With r²SCAN, we obtain for CePd2Sn2 [P21/m] a mass density of 8.72 g/cm^3, a formation energy ΔE$_{cp}$ relative to the most competing phases of -9 meV per atom, a cohesive energy E$_c$ of 4.54 eV atom⁻¹ and a N(E$_F$) of 0.58 per eV per atom.
With PBEsol, we obtain for Fe5Pt3 [Cmmm] a γ (most stable face and termination) of 2.03 J m-2.
With r²SCAN, we obtain for the (10-1) surface of K2Hf3Se6 [C2/m] a γ$_{surf}$ of 0.32 J m-2.
Calculations on Ac$_2$SnI$_2$ [R$\bar{3}$m] with HSE06 yield a theoretical energy band gap of 0.71 eV.
With DD-r2SCANH with spin-orbit coupling, we obtain for ScSbS$_3$ [P2$_1$/m] a theoretical energy band gap of 1.47 eV.
With r²SCAN, we obtain for HfNiAu [Pnma] an atomic volume of 16.2 Å3/atom.
With HSEsol, we obtain for K$_7$LiCa$_8$Bi$_8$Cl$_{48}$ [P$\bar{3}$] (without spin polarization) a mass density of 2.94 g/cm^3.
With r²SCAN, we obtain for V$_2$Fe$_3$Ge [P6$_3$/mmc] a mean formation energy of a set of vacancies of 1.84 eV.
Calculations on CrSi [P213] with PBEsol yield a bulk modulus B of 221 GPa.
With a search for surface states (r2SCAN), we obtain for Al$_3$O$_3$(PO$_4$) [R3m] (remark: a learned potential puts a cut that couldn't be used 0.63 J/m² lower) a theoretical extent of unoccupied surface states into the band gap of 1.20 eV and a theoretical in-gap extent of occupied surface states above the bulk VBM of 1.08 eV.
Calculations on NaCuTe2 [P21/c] with HSE06 yield a theoretical E$_g$^dir of 1.33 eV and a theoretical E$_g$ (with SOC) of 1.00 eV.
With r2SCAN+rVV10, we obtain for a (0001) slab of ScAl$_2$B$_6$ [P6/mmm] a γ$_{surf}$ of 1.93 J m-2.
With r²SCAN, we obtain for Y$_2$Co$_2$NiB$_6$ [Cmmm] a magnetic moment of 0.00 μ_B/atom.
Calculations on Ac$_4$InTe$_3$ [Cmmm] with r²SCAN yield an atomic volume of 38.9 Å3/atom.
With the study of a defect in DD-RSH-CAM (with r2SCAN+rVV10's lattice and size correction), we obtain for the Li interstitial (Li$_{\mathrm{i}}$) in Tl$_2$GeTeO$_6$ [R3] a DD-RSH-CAM donor ionization energy of 1.08 eV, a defect acceptor ionization energy E$_A$ − E$_V$ from DD-RSH-CAM of 2.89 eV and a DD-RSH-CAM depth of the defect's deepest level from the nearer band edge of 1.08 eV.
Calculations on V2P [Pnma] with r2SCAN+rVV10 yield an E$_f$ of -0.89 eV atom⁻¹.